Calculated properties

r2SCAN predicts that GdTm(PO4)2 in I-4m2 has a μ_Gd (excl. Tm 4f moments) of 6.87 Bohr magnetons.